First-principles data

RPBE predicts that an individual Ni atom on the (110) surface of Mo (remark: the same calculation in r2SCAN+rVV10 missed its lab check on metal adatoms) has an adatom adsorption energy E_ads (gas-phase atom as zero, negative if bound) of -4.094 eV.